Computed values

Q: What does GFN1-xTB (tight binding) give for Ga3AlN4 in Pm (-2% biaxial strain in the (001) plane)?
A: The cell volume per atom is 12.5 Å3/atom.

Task: estimate the MACE-MPA-0 (machine-learned potential) result for Bi2RuFeO6 in No. 146 (+2.4% uniaxial strain along [0001]).
Answer: E(ε) − E(0) 1.927 meV per atom and uniaxial tensile stress (negative in compression) 1.976 GPa